Simulation summary

SevenNet-l3i5 (machine-learned potential) run on CdHg₆Te₇ (Cm), neutral tellurium-site vacancy (VTe) (site 7 of 7), 42-site supercell, all Δμ = 0 relative to the elemental phases (remark: doubtful) finished: E_f = 1.23 eV
PBEsol run on CoPt₆Ni₅ (P4/mmm), neutral platinum-on-nickel antisite (PtNi) (site 2 of 3), 48-site supercell, all Δμ = 0 relative to the elemental phases finished: E_f = 0.26 eV
EAM (force field) run on Cu₅Co₃Ni₆ (Cm) finished: atomic volume = 11.4 A^3/atom
PBEsol run on HfZr₃Co₄Ni₄In₄ (P-43m) finished: DOS near E_F (about ±0.4 eV) = 0.812 states/eV per atom, spin polarization around the Fermi energy = -9.52 %, maximum local spin moment = 0.590 μ_B, energy relative to the composition-weighted average of HfCoNiIn and ZrCoNiIn in their F-43m forms = 0.128 meV/atom
r2SCAN-L run on V₃Pd₂ (I4/mmm), titanium atom occupying a vanadium lattice site (Ti_V) (13-fold site), substitution level 1/15 (remark: doubtful: it includes the strain energy of another functional's geometry) finished: substitution energy E_sub = -0.42 eV
TPSS run on Li₂SrSe₂(11-20) surface (P-3m1), t_film = 6.4 Å finished: ionization potential (IP) = 4.68 eV
r2SCAN+D3(BJ) run on ZrTaSn2Se8 (P2/m) finished: formation enthalpy = -0.80 eV atom⁻¹
PET-OMat-S (machine-learned potential) run on Mg₃La₃AuIn₂(10-10) surface (P-62m), t_film = 19.9 Å finished: surface energy per unit area = 0.85 J/m^2
r2SCAN run on Hf8Al (I4/mmm), (100) surface, 9.4 Å film finished: mean nearest-neighbour distance = 2.988 Å, slab thickness between the outermost nuclei = 7.622 Å, min. internuclear distance = 2.907 Å
r2SCAN+rVV10 run on LaO2 (Immm), (010) surface, 13.2 Å film finished: E_vac − E_CBM = 1.46 eV
r2SCAN+D3(BJ) run on Cd₂HgS₂Se (Imm2), arsenic atom occupying a selenium lattice site (AsSe), substitution level 1/5 (remark: doubtful: it includes the strain energy of another functional's geometry) finished: substitution energy E_sub = 1.89 eV
HSE06 run on RbAuI₄O₁₂ (P1), neutral gold self-interstitial (Auᵢ), 36-site supercell, all Δμ = 0 relative to the elemental phases finished: E_f = 1.14 eV
HSE12 run on rubidium calcium trichloride(101) surface (P4/mbm), t_film = 4.4 Å finished: ionization potential (IP) = 8.10 eV
MACE-MPA-0 (machine-learned potential) run on MgRuNi₂C (P4/mmm), cobalt atom occupying a ruthenium lattice site (CoRu), substitution level 1/6 finished: substitution energy E_sub = -0.05 eV
TASK run on YAuAgIn, thin film exposing the (110) face, around 10 Å in thickness finished: DOS near E_F (about ±0.2 eV) = 0.433 states/eV per atom
TM run on In₂PAs (P3m1), neutral indium-site vacancy (VIn), 36-site supercell, all Δμ = 0 relative to the elemental phases (remark: doubtful: it includes the strain energy of another functional's geometry) finished: E_f = 1.64 eV
PBEsol run on KNa₄I₅ (Immm) finished: formation enthalpy = -1.45 eV atom⁻¹
LDA run on BaWN₃ (P1), neutral barium-site vacancy (VBa) (site 1 of 2), 30-atom supercell (remark: doubtful: the moment doesn't fit the electron count, so bands are partly filled on this k-mesh) finished: calculated widest gap in the density of states around E_F = 0.626 eV, calculated HOMO-LUMO gap = 0.000 eV
r2SCAN+SOC run on Mg₃Pd₄Al₂ (P-3m1) finished: DOS near E_F (about ±0.4 eV) = 0.358 states/eV per atom
r2SCAN+rVV10 run on tetragonal trilead tetraoxide, arsenic atom occupying an oxygen lattice site (AsO) (site 1 of 2), substitution level 1/16 finished: calculated HOMO-LUMO gap = 0.428 eV
HSE06 run on SrIrGe3 (I4mm), (100) surface, 8.9 Å film finished: calculated bandgap energy = 0.00 eV
HLE17 run on In₂Ga₅P₂As₅ (Cm), neutral indium-on-arsenic antisite (InAs) (site 1 of 5), 42-atom supercell finished: calculated HOMO-LUMO gap = 0.000 eV
PBEsol run on Ta₂PtPd₄ (C2/m) finished: formation enthalpy = -0.53 eV atom⁻¹
HSE06 run on In₁₄Ga₂GeP₁₅ (P1) finished: calculated widest gap in the density of states around E_F = 0.876 eV, calculated HOMO-LUMO gap = 0.000 eV
MS-B86bl run on Au₈Sn (I4/mmm) finished: formation enthalpy = -0.03 eV atom⁻¹
HISS run on BaSrPd₂P₂(11-20) surface (P-3m1), t_film = 6.2 Å finished: calculated bandgap energy = 0.00 eV
optB88-vdW run on TiPd2In (Fm-3m), (110) surface, 11.2 Å film finished: calculated bandgap energy = 0.00 eV
HSE06 run on niobium(II) sulfide (P3m1), tin atom occupying a niobium lattice site (SnNb), substitution level 1/18 finished: DOS near E_F (about ±0.4 eV) = 0.504 states/eV per atom
PBEsol run on MoCo₂(001) surface (Cmcm), t_film = 6.1 Å finished: DOS near E_F (about ±0.2 eV) = 1.323 states/eV per atom, spin polarization around the Fermi energy = -16.53 %, maximum local spin moment = 0.924 μ_B
PBEsol run on LaScGa₂ (P4/mmm) finished: formation enthalpy = -0.61 eV atom⁻¹
PET-OMat-S (machine-learned potential) run on TaIr (Pmma), tungsten atom occupying a tantalum lattice site (WTa) (site 1 of 2), substitution level 1/12 finished: substitution energy E_sub = 0.66 eV
HISS run on Ag₂In(001) surface (Pnma), t_film = 13.2 Å (remark: doubtful: it includes the strain energy of another functional's geometry) finished: surface energy per unit area = 0.89 J/m^2